Computed values

NpS2 in P4/nmm, (001) surface, 14.9 Å film
functional: DFT (r2SCAN)
DOS near E_F (about ±0.2 eV): 0.658 states/eV per atom
spin polarisation near the Fermi level: 72.42 %
maximum site-projected spin moment: 3.595 μ_B

Pd2W in Immm, No. 71, (100)-oriented surface, 6.9 Å thick film
functional: rMS-RPBEl
DOS near E_F (about ±0.2 eV): 0.918 states/eV per atom

WVTaSi6 in Fmm2, No. 42
functional: rMS-RPBEl
DOS near E_F (about ±0.2 eV): 0.302 states/eV per atom

Ni2Sc3Mg2 in Cmmm, No. 65, (110)-oriented surface, 7.2 Å thick film
functional: hybrid DFT (HSE06)
DOS near E_F (about ±0.2 eV): 0.705 states/eV per atom
spin polarisation near the Fermi level: 2.73 %
maximum site-projected spin moment: 0.497 μ_B

Mg2ZrTi, (110) film, about 8 Å thick, with Li for the outermost Mg
functional: hybrid DFT (HSE06)
remark: doubtful: the cells may be in different spin or electronic states, so their differences needn't come from the stated change
DOS near E_F (about ±0.2 eV): 0.587 states/eV per atom

Cu2PdPt8 in C2/m, No. 12, (100)-oriented surface, 13.4 Å thick film
functional: v2-sregTM
DOS near E_F (about ±0.2 eV): 1.327 states/eV per atom

PdPtCa2 in Fm-3m, No. 225
functional: BEEF-vdW
DOS near E_F (about ±0.2 eV): 0.245 states/eV per atom
average v_F: 5.327 10⁵ m/s

PdTa in P4/mmm, No. 123, (110)-oriented surface, 9.8 Å thick film
functional: HISS
DOS near E_F (about ±0.2 eV): 0.691 states/eV per atom